1. In2AsBi [P-4m2], on the lattice of In2AsSb: LDA electronic DOS in a window of about ±0.2 eV centered on the Fermi energy 0.388 states/eV per atom, average vF 10.18 10⁵ m/s
2. Zr2Nb3N5 [R-3m]: r2SCAN electronic DOS in a window of about ±0.2 eV centered on the Fermi energy 0.417 states/eV per atom
3. PbLi2Si [P63/mmc, #194], at 2 GPa: LAK (remark: doubtful) electronic DOS in a window of about ±0.2 eV centered on the Fermi energy 0.347 states/eV per atom
4. HgSnN2 [R3m], +2.4% uniaxial strain along [11-20]: revPBE electronic DOS in a window of about ±0.2 eV centered on the Fermi energy 0.237 states/eV per atom, average vF 1.826 10⁵ m/s, strain energy per atom 1.644 meV per atom, uniaxial stress σ (positive in tension) 1.370 GPa